Within HSE, the (010) surface of BaMgO2 in Pnma (6.9 Å film) (remark: doubtful: the cells may differ in a second way, such as a distortion that only some of them made, so their differences needn't come from the stated change) is found to have an ionization energy of 5.5 eV.

Within GGA-PBEsol, a (010) slab of La2PtGa in P21/m (8.6 Å film) is found to have a mean density of states in a window of roughly ±0.2 eV centred on EF of 1.078 states/eV per atom.

Substitutional As on the Te site in Bi2O2Te in I4/mmm (1 in 5) was studied in SCAN+rVV10 (remark: doubtful: it includes the strain energy of another functional's geometry), where its substitutional energy equals 1.6 eV.

Neutral Mg on the Pt site in MgPtTe in F-43m (24-atom cell, from the pure elements) was studied in HSE (remark: doubtful: it includes the strain energy of another functional's geometry), where its defect formation enthalpy ΔHf equals 2.9 eV.